First-principles data

The reaction SiH3CH3(g) + H* → SiH2CH3* + H2(g) (exchange with a surface group; the molecule's Si atom gives one of its own H atoms to the leaving group, and takes the surface's) at a surface Si atom on Si(110):H (computational cell spanning 1.25 nm^2) was studied in r2SCAN+rVV10 (remark: its k-points omit Γ, so the gap may be too wide), where its vacuum-aligned lowest empty level of the slab after reaction and purge of any gaseous product equals -3.11 eV.

Within r2SCAN-D4//ωB97X-D3(BJ), the gas-phase ligand exchange Ga(CH3)3 + Si2H6 → GaH(CH3)2 + CH3SiH2SiH3 (remark: not checked against measurements) is found to have an enthalpy of reaction at 298 K of -7.4 kJ/mol.